Simulation summary

compound  symmetry  system  functional  net magnetization [μB/atom]
TiReTe4  P-6m2  at 3 GPa  HSEsol  0.15